Calculated properties

According to GGA-PBE, Pa2Th2U (space group C2/m) has a largest atomic moment of 1.69 μB, a magnetisation of 0.00 T, a size of the spin polarisation at Fermi level of 0.0 % and a lead of parallel spins over the best other order of -15 meV per magnetic atom. According to r2SCAN+U, ClF2Fe (space group P4_2/mnm) has a calculated least direct gap of 2.28 eV. At the r²SCAN level, Cu2IrO3 (space group C2/m) shows a density of 8.64 g/cm³, an energy above competing phases of 113 meV/atom, a cohesive energy of 4.54 eV/atom and a states at Fermi level of 0.31 per eV per atom. According to r²SCAN, Ga4NiPtSc (space group P4/mmm) has a net magnetic moment of 0.00 μB per atom. According to r²SCAN, Ba2Ni2O5 (space group C2) has a volume of 13.9 Å³ per atom. According to HSE, ordered NiSe1.5S0.5 (space group P2_1) has a calculated band gap of 0.68 eV. According to r2SCAN+U, PbMnF6 (space group R-3) has a net magnetic moment of 0.00 μB per atom. According to GGA-PBE, Ca2Y2S5 (space group C2/m) has a density of 3.04 g/cm³, an energy above competing phases of 3 meV/atom and a cohesive energy of 5.20 eV/atom. At the GGA-PBE level, PbZrF6 (space group Cmcm) shows a formation energy of -3.23 eV per atom. At the GGA-PBE level, the (111) surface of cubic Ag2O (space group Pn-3m) shows a surface energy of 0.40 J/m². According to r2SCAN+rVV10, AuRbS (space group Pnma) has a formation energy of -0.82 eV per atom. According to r²SCAN, InAl3As4 (space group I-42m) has a formation energy of -0.56 eV per atom. According to r²SCAN, F3Pu (space group P6_3/mmc) has a density of 9.57 g/cm³, an energy above competing phases of 15 meV/atom and a cohesive energy of 5.65 eV/atom. In the lab, it shows a density of 9.488 g/cm³. According to HSE, SbCl5·H2O (space group P1) has a calculated least direct gap of 4.07 eV. According to r2SCAN+U, Cs2F6KNi (space group I4/mmm) has a density of 4.46 g/cm³ and an energy above competing phases of -26 meV/atom. At the r²SCAN level, AgIO4 (space group I4_1/a) shows a calculated band gap of 0.45 eV. As measured, it has a band gap of 1.69 eV (direct).